First-principles data

* TiPd [P4/mmm, no. 123]: rev-vdW-DF2 (remark: doubtful: it includes the strain energy of another functional's geometry) energy of formation -0.54 eV/atom